| compound | symmetry | observed | theory | result |
|---|---|---|---|---|
| BaMoO3 | R-3m | BaMoO3 (cubic perovskite, Pm-3m): shear modulus = 94 GPa | r2SCAN | shear modulus of elasticity 65 GPa; Young's modulus E 170 GPa |
| intermetallic Fe4CoRh3 | Im-3m, cubic | - | r2SCAN | bulk modulus 205 GPa |